Crystal, Symmetry, Case, Method, Result, experiment
KFe2As2, I4/mmm, -, r²SCAN, total magnetic moment per atom 0.5 μB/atom, -
ScF3, P-3m1, at 12 gigapascals, PBEsol, cell length a 3.564 Å; unit-cell parameter c 3.946 Å; density ρ 3.900 g/cc; ⟨dNN⟩ 2.049 Å; avg. NN distance at the Sc site (8 neighbors) 2.087 Å, ScF3 (Pm-3m) at ambient pressure: density 2.5 g/cm³